DFT results

## monoclinic ordered In0.75Al0.25N in Pm, neutral indium-site vacancy (VIn) (site 6 of 6), periodic cell with 32 atoms
HSE06 results
calculated largest energy gap near the Fermi level: 1.016 eV
calculated occupied-unoccupied gap: 1.016 eV
M_tot per cell: 3 μ_B
maximum spin magnetic moment on a single atom: 0.747 μ_B

## tetragonal VW8 in I4/mmm, (100) surface, 4.7-Å-thick slab
r2SCAN results
surface energy: 4.23 J m-2

## tetragonal Ti3Ag in P4/nmm, (100) surface, 5.7-Å-thick slab
PBEsol results
remark: doubtful: the cells may differ in a second way, such as a distortion that only some of them made, so their differences needn't come from the stated change
work function Φ: 3.70 eV

## tetragonal Hf5Te4 in I4/m, platinum at the hafnium position (PtHf) (12-fold site), 10% Pt doping
rev-vdW-DF2 results
DOS near EF (about ±0.4 eV): 0.570 states/eV per atom

## tetragonal La5AgZn4 in P4/mmm
LDA results
DOS near EF (about ±0.2 eV): 1.043 states/eV per atom

## cubic RhIn2 in Fm-3m, (111) surface, 3.6-Å-thick slab
r2SCAN results
work function Φ: 4.26 eV

## tetragonal ordered Ba0.5Sr1.5Zn in P4mm, potassium at the strontium position (KSr) (13-fold site), substituted fraction x = 1/12
r2SCAN results
cell length a: 4.007 Å
c: 14.66 Å
avg. dopant–NN distance (13 neighbors): 3.977 Å
change in cell volume per atom: 0.787 %

## Rh3Ga in Pmmn, (100) surface, 4.4 Å film
r2SCAN+SOC results
remark: doubtful
DOS near EF (about ±0.2 eV): 0.961 states/eV per atom

## trigonal Hf2ZrNbS8 in P-3m1, phosphorus at the sulfur position (PS) (site 1 of 4), substituted fraction x = 1/24
mBEEF results
remark: doubtful: it includes the strain energy of another functional's geometry
ΔE_sub: 3.02 eV

## tetragonal ScAsTe in P4/nmm
HSE06 results
DOS near EF (about ±0.4 eV): 0.243 states/eV per atom

## tetragonal NaMgSb in P4/nmm, (101) surface, 11.8-Å-thick slab
r2SCAN results
surface energy: 0.69 J m-2

## hexagonal Zr3In in P63/mmc, (10-10) surface, 10.8-Å-thick slab
r2SCAN results
work function Φ: 3.32 eV

## HfTiTe4 in P2/m
optB88-vdW results
DOS near EF (about ±0.4 eV): 0.445 states/eV per atom

## MgCdS2 in Cm
r2SCAN results
volume per atom: 23.9 Å³/atom

## orthorhombic AgCu5 in Cmmm, (010) surface, 10.9-Å-thick slab
LDA results
remark: doubtful
DOS near EF (about ±0.2 eV): 0.268 states/eV per atom

## ZrTiNb2Mn8 in P3m1
MACE-MPA-0 (machine-learned potential) results
compression modulus: 174 GPa

## monoclinic ordered Ga0.6Al0.4As0.8Sb0.2 in Cm, (010) surface, 4.1-Å-thick slab
HSE12s results
calculated energy gap: 2.23 eV

## tetragonal CoNi2 in I41/amd, (001) surface, 5.2-Å-thick slab
MEAM (force field) results
surface energy: 1.99 J m-2

## tetragonal NbRu3Ge2 in P4/mmm, (101) surface, 5.7-Å-thick slab
HSE06 results
calculated energy gap: 0.00 eV

## In2SSe2 in I41md, Ti substituting for In, 1 in 12
HSE06 results
calculated occupied-unoccupied gap: 1.794 eV
M_tot per cell: 1 μ_B
maximum spin magnetic moment on a single atom: 0.844 μ_B

## tetragonal TiCo2Al3 in P4/mmm, (110) surface, 9.9-Å-thick slab
LDA results
DOS near EF (about ±0.2 eV): 0.829 states/eV per atom

## trigonal ordered In0.625Ga0.375Se in P3m1, zinc at the indium position (ZnIn) (site 5 of 5), substituted fraction x = 1/15
HSE06+D3(BJ) results
calculated largest energy gap near the Fermi level: 0.682 eV
calculated occupied-unoccupied gap: 0.000 eV

## LaGaAl2O6 in P-1
MACE-MPA-0+D3(BJ) (machine-learned potential) results
ΔEf: -3.02 eV atom⁻¹

## monoclinic V6C5 in C2/m
PBEsol results
compression modulus: 255 GPa

## InGa5P4As2 in C222, S substituting for As, 1 in 4
r2SCAN results
ΔE_sub: 0.55 eV

## monoclinic K2RuBr6 in C2/m, (001) surface, 11.8-Å-thick slab
v2-sregTM results
maximum spin magnetic moment on a single atom: 1.465 μ_B

## monoclinic Ge2BiSbSe5 in Cm, neutral antimony-site vacancy (VSb), periodic cell with 36 atoms
r2SCAN results
average outward breathing displacement of the defect's nearest neighbours: 0.075 Å
maximum displacement of a host atom from its unrelaxed position: 0.328 Å

## monoclinic IrSiTe in P21/c, (010) surface, 6.3-Å-thick slab
LDA results
remark: doubtful: it includes the strain energy of another functional's geometry
surface energy: 1.56 J m-2

## thortveitite-type Sc2Si2O7
HLE17 results
calculated largest energy gap near the Fermi level: 4.642 eV
calculated occupied-unoccupied gap: 4.642 eV

## tetragonal Ti6CN2 in P42/mnm, arsenic at the nitrogen position (AsN), substituted fraction x = 1/8
vdW-DF2 results
remark: doubtful: it includes the strain energy of another functional's geometry
ΔE_sub: 4.55 eV

## rhombohedral CaAg2Ga in R-3m, (10-10) surface, 7.8-Å-thick slab
r2SCAN+D3(BJ) results
work function Φ: 3.65 eV

## orthorhombic Al2BAs3 in Imm2, (010) surface, 17.1-Å-thick slab
HSE06 results
mean nearest-neighbor separation: 2.220 Å
separation of the film's two opposite outermost atomic planes: 15.29 Å
separation of the closest pair of atoms: 2.082 Å